{"formula": "La4N2Te3", "sg": "C2/m, #12", "xc": "r²SCAN+rVV10", "rms displacement at 298 K (La, a) [Å]": 0.095, "rms displacement at 298 K (La, b) [Å]": 0.092, "rms displacement at 298 K (La, c) [Å]": 0.092, "rms displacement at 298 K (N, a) [Å]": 0.100, "rms displacement at 298 K (N, b) [Å]": 0.098, "rms displacement at 298 K (N, c) [Å]": 0.093}
{"formula": "Ba2Y(CO3)2F3", "sg": "Pbcn, #60", "xc": "r²SCAN", "rms displacement at 298 K (F, a) [Å]": 0.115, "rms displacement at 298 K (F, b) [Å]": 0.107, "rms displacement at 298 K (F, c) [Å]": 0.103}
{"formula": "Ba7Pt(BO3)6", "sg": "R-3, #148", "xc": "r²SCAN", "rms displacement at 298 K (Ba, c) [Å]": 0.096, "rms displacement at 298 K (Ba, perpendicular to c) [Å]": 0.099, "rms displacement at 298 K (Pt, c) [Å]": 0.061, "rms displacement at 298 K (Pt, perpendicular to c) [Å]": 0.071, "rms displacement at 298 K (B, c) [Å]": 0.084, "rms displacement at 298 K (B, perpendicular to c) [Å]": 0.089}
{"formula": "Ba3Zr2VO9", "sg": "C2/m, #12", "xc": "r²SCAN+U", "rms displacement at 298 K (V, a) [Å]": 0.059, "rms displacement at 298 K (V, b) [Å]": 0.061, "rms displacement at 298 K (V, c) [Å]": 0.061, "rms displacement at 298 K (O, a) [Å]": 0.085, "rms displacement at 298 K (O, b) [Å]": 0.084, "rms displacement at 298 K (O, c) [Å]": 0.084}
{"formula": "BaGeSe2", "sg": "Pmc21, #26", "xc": "r²SCAN+rVV10", "rms displacement at 298 K (Se, a) [Å]": 0.113, "rms displacement at 298 K (Se, b) [Å]": 0.123, "rms displacement at 298 K (Se, c) [Å]": 0.111}
{"formula": "NH3BH3", "sg": "Cmc21", "xc": "r²SCAN+rVV10", "rms displacement at 298 K (B, a) [Å]": 0.176, "rms displacement at 298 K (B, b) [Å]": 0.171, "rms displacement at 298 K (B, c) [Å]": 0.188}
{"formula": "Ca3GaN3", "sg": "Cmcm, #63", "xc": "r²SCAN", "rms displacement at 298 K (Ca, a) [Å]": 0.083, "rms displacement at 298 K (Ca, b) [Å]": 0.087, "rms displacement at 298 K (Ca, c) [Å]": 0.079, "rms displacement at 298 K (Ga, a) [Å]": 0.075, "rms displacement at 298 K (Ga, b) [Å]": 0.073, "rms displacement at 298 K (Ga, c) [Å]": 0.074}
{"formula": "Na3AlP2", "sg": "Ibam", "xc": "r²SCAN", "rms displacement at 298 K (P, a) [Å]": 0.108, "rms displacement at 298 K (P, b) [Å]": 0.109, "rms displacement at 298 K (P, c) [Å]": 0.105}